clean In2O3(111) slab with the bixbyite structure, reaction In(CH3COO)* + CH3COOH(g) → In(CH3COO)2* + H* (on O) at a top In atom (originally bonded to 5 O), 1.78 nm² supercell by RPBE//r2SCAN+rVV10 (remark: not checked against measurements; a state may be metastable) -> ligand uptake energy (negative = exothermic) 0.11 eV
bare (10-10) surface of wurtzite ZnO, reaction Zn* + CH3OH(g) → Zn(OCH3)* + H* (on O) at a top Zn atom (originally bonded to 3 O), 1.34 nm² supercell by rev-vdW-DF2//r2SCAN+rVV10 (remark: not checked against measurements; a state may be metastable) -> ligand uptake energy (negative = exothermic) -1.14 eV
clean (-111)-oriented slab of monoclinic HfO2, reaction Hf(CF3COO)3* + CF3COOH(g) → Hf(CF3COO)4* + H* (on O) at a top Hf atom (originally bonded to 6 O), 1.31 nm² supercell by r2SCAN+rVV10 (remark: not checked against measurements; a state may be metastable) -> ligand uptake energy (negative = exothermic) -1.17 eV
GaN(0001), with three F for every four top Ga atoms, reaction Ga* + F* + Hacac(g) → Ga(acac)* + HF(g) at a top Ga atom (originally bonded to 3 N and 3 F), 1.40 nm² supercell by RPBE//r2SCAN+rVV10 (remark: not checked against measurements; the polar slab has an unscreened field) -> ligand uptake energy (negative = exothermic) -0.56 eV
amorphous HfO2 with 6.7×10¹⁴ F atoms/cm², reaction Hf* + F* + HI(g) → HfI* + HF(g) at a top Hf atom (originally bonded to 5 F and 1 O), 1.19 nm² supercell by RPBE//r2SCAN+rVV10 (remark: not checked against measurements; one patch of a glass that a learned potential made; the surface is metastable, as it has a lower form) -> ligand uptake energy (negative = exothermic) 0.53 eV
MgCl2(10-14), reaction Mg* + CH3CN(g) → Mg(CH3CN)* at a top Mg atom (originally bonded to 5 Cl), 1.56 nm² cell by rev-vdW-DF2//r2SCAN+rVV10 (remark: not checked against measurements) -> ligand uptake energy (negative = exothermic) -0.84 eV
clean Sc2O3(111) slab with the bixbyite structure, reaction Sc(HCOO)2* + HCOOH(g) → Sc(HCOO)3* + H* (on O) at a top Sc atom (originally bonded to 5 O), 1.67 nm² supercell by HSE06-D3(BJ)//r2SCAN+rVV10 (remark: not checked against measurements; a state may be metastable; the last uptake includes an O atom's return to its site) -> ligand uptake energy (negative = exothermic) -1.82 eV
(100) HfF4, reaction Hf* + CH3CN(g) → Hf(CH3CN)* at a top Hf atom (originally bonded to 6 F), 1.52 nm² supercell by ωB97M-V//r2SCAN+rVV10 (remark: not checked against measurements) -> ligand uptake energy (negative = exothermic) -1.72 eV
fluorinated alpha-Al2O3(0001), 15.3 F/nm², reaction AlI2* + F* + HI(g) → AlI3* + HF(g) at a top Al atom (originally bonded to 3 O and 3 F), 1.37 nm² supercell by HSE06-D3(BJ)//r2SCAN+rVV10 (remark: not checked against measurements) -> ligand uptake energy (negative = exothermic) 0.63 eV
β-ZrF4(100) with one added ZrF4 unit, reaction ZrCl3* + F* + SiCl4(g) → ZrCl4* + SiFCl3(g) at the added Zr atom (originally bonded to 6 F), 1.54 nm² cell by RPBE//r2SCAN+rVV10 (remark: not checked against measurements; a state may be metastable) -> ligand uptake energy (negative = exothermic) -0.50 eV
α-AlF3(01-12) with one added AlF3 unit, reaction Al(acac)2* + F* + Sn(acac)2(g) → Al(acac)3* + SnF(acac)(g) at the added Al atom (originally bonded to 5 F), 1.92 nm² cell by HSE06-D3(BJ)//r2SCAN+rVV10 (remark: not checked against measurements; a state may be metastable; crowded by its periodic images) -> ligand uptake energy (negative = exothermic) -0.27 eV
fluorinated β-Ga2O3(010) with 11.6×10¹⁴ F/cm², reaction GaBr* + F* + SiBr4(g) → GaBr2* + SiFBr3(g) at a top Ga atom (originally bonded to 3 F and 2 O), 1.37 nm² supercell by ωB97M-V//r2SCAN+rVV10 (remark: not checked against measurements; a state may be metastable; the surface is metastable, as it has a lower form) -> ligand uptake energy (negative = exothermic) -0.55 eV